First-principles data

Crystal & Symmetry & Case & Method & Thermopower of the undoped material at 900 K [μV K⁻¹] \\
\hline
FeB₂ & Pnma, #62 & temperature: 900 & a constant relaxation time in r2SCAN & 48 \\
BaGe₂ & Pnma, #62 & temperature: 900 & a constant relaxation time in r2SCAN & -119 \\